Calculated properties

compound  space group  functional  largest local moment [Bohr magnetons]  magnetization [T]  absolute DOS spin polarization at E<sub>F</sub> [%]
MnFe5Al4  Pmmm  r2SCAN  3.49  0.00  0.00